Simulation summary

Compound, Case, Functional, Remark, Log10 of the forward rate constant in s⁻¹ (200 °C), Log10 of the forward rate constant in s⁻¹ (300 °C), Log10 of the forward rate constant in s⁻¹ (400 °C)
reaction Mo(PhEt)2* → Mo(cyclo[C(CHCH3)CHCHCHCHCH])(PhEt)* + H* on Mo(321) precovered with 0.6 PhEt per nm², "1.67 nm² cell, PhEt: ethylbenzene", harmonic transition-state theory on r²SCAN+rVV10//rev-vdW-DF2, "the same calculation in rev-vdW-DF2 missed its lab check on clean surfaces' barriers; an adsorbate's ring lies on the surface, and has nearly left its metal; may be too fast, as any rise to the separated fragments isn't counted", 8.1, 8.9, 9.4
the reaction Rh(cod)(Cp)* → Rh(cyclo[CCHCHCHCH])(cod)* + H* on Rh(111) precovered with 7.6 CO per nm², "1.57 nm² cell, cod: 1,5-cyclooctadiene", harmonic transition-state theory on r²SCAN+rVV10//rev-vdW-DF2, "the same calculation in rev-vdW-DF2 missed its lab check on clean surfaces' barriers; the slab's lower magnetic state isn't used; may be too fast, as any rise to the separated fragments isn't counted", 4.2, 5.9, 7.1